- near-interface Zr_Al in an a-ZrO2/a-Al2O3 stack, 5-coordinated site (all O) in amorphous Al2O3, 1.0 Å away from interface 1: HSE06 (remark: one site in one model; the glass itself may hold the carrier; not converged with the cell's size; this method missed its lab check) transition level above valence band of amorphous ZrO2 (+1/-1) 4.63 eV, transition level below conduction band of amorphous ZrO2 (+1/-1) 0.43 eV, transition level above valence band of amorphous Al2O3 (+1/-1) 4.64 eV, transition level below conduction band of amorphous Al2O3 (+1/-1) 0.79 eV